Simulation summary

With HSE06 on r2SCAN+rVV10 geometries, we obtain for polar o-Hf0.5Zr0.5O2 with 12.5% of the cations replaced by Ce (-2% biaxial strain relative to the polar phase's (001) plane, lowest-energy orientation for this phase, one Hf14Zr14Ce4O64 SQS cell) (remark: not checked against measurements) a highest occupied electronic level measured from that of the polar Pca2_1 film, with energies lined up at the anions of -0.05 eV and a ΔE_CBM vs polar Pca21 film (anion alignment) of -0.14 eV.

With r²SCAN, we obtain for zinc at the coincidence-lattice interface between the (0001) face of Ru and the (001) face of TiN (areal solute density 1/1.01 nm⁻², commensurate 16:11 surface cells, θ = 4.3°, ε(TiN) = 3.1%, -0.2%) (remark: not checked against measurements; an idealized interface, with no sites tried inside the TiN) a fracture-surface segregation energy of a solute in Ru, from a bulk substitutional site to the Ru fracture surface, negative if bound of -1.36 eV.